At the r2SCAN+rVV10 level, manganese at the copper position (MnCu) in CaCuSn in #129 (substituted fraction x = 1/8) shows a ΔE_sub of -0.05 eV. According to DFT-r2SCAN, a neutral titanium-on-cobalt antisite (TiCo) (next to 8 Co and 4 Ti) in TiMoCo6 in #123 (simulation box of 32 atoms) has a density of states within about 0.4 eV of the Fermi energy of 0.790 states/eV per atom. According to DFT-PBEsol, a neutral missing carbon atom (VC) (site 1 of 3) in Ta3Nb2C5 in #71 (50-atom supercell, referenced to the pure elements) has a formation energy E_f of 0.42 eV. According to DFT-HSE06, Ca6MgGa in #12 has a density of states within about 0.4 eV of the Fermi energy of 0.631 states/eV per atom. According to DFT-r2SCAN, CdSn4Te5 in #139 has an average volume per atom of 31.4 A^3/atom. At the PET-MAD-S 1.6 (machine-learned potential) level, Ti2SnN in #160 (remark: without LO-TO splitting) shows a highest-frequency Γ mode without LO–TO splitting of 517 cm^-1. At the MS-PBEl level, magnesium at the silver position (MgAg) in Ba5Ag in #123 (substituted fraction x = 1/4) shows a density of states within about 0.4 eV of the Fermi energy of 1.451 states/eV per atom. At the r2SCAN+D3(BJ)-ATM level, aluminum at the germanium position (AlGe) in Li2MgGeS4 in #82 (substituted fraction x = 1/5) shows a net spin magnetisation per cell of 1 μ_B and a maximum spin magnetic moment on a single atom of 0.101 μ_B. According to DFT-PBEsol, Hf2PdH2(101) surface in #139 (film 9.2 angstroms in thickness) has a surface energy of 2.09 J/m^2. According to DFT-PBEsol, a neutral germanium-on-ruthenium antisite (GeRu) in YbRu2Ge2 in #139 (simulation box of 25 atoms) has a density of states within about 0.4 eV of the Fermi energy of 2.691 states/eV per atom. At the DFT-HSE06 level, UReB4(010) surface in #65 (film 4.6 angstroms in thickness) shows a density of states within about 0.2 eV of the Fermi energy of 0.329 states/eV per atom. According to DFT-r2SCAN, RuCo2Ni2(100) surface in #12 (film 10.8 angstroms in thickness) has a net spin moment of 1.23 Bohr magnetons per atom. According to DFT-HSE06, IrIn(100) surface in #12 (film 12.0 angstroms in thickness) (remark: doubtful: it includes the strain energy of another functional's geometry) has a surface energy of 1.62 J/m^2. At the BEEF-vdW level, Cd substituting for Al (8-fold site) in ScCu4ZnAl2 in P4/mmm (1 in 8) shows a density of states within about 0.4 eV of the Fermi energy of 0.392 states/eV per atom. According to DFT-r2SCAN, Sc2Ti2Ge2N in #139 has a lattice parameter along the a axis of 4.022 angstrom, a lattice parameter c of 14.22 angstrom, a ρ of 4.981 g/cm^3, an average distance from each atom to its closest neighbor of 2.325 angstrom and a shortest interatomic contact of 2.011 angstrom. At the rVV10 level, V3S2 in #139 shows a lowest zone-centre optic mode frequency (negative when imaginary) of 80.68 cm^-1.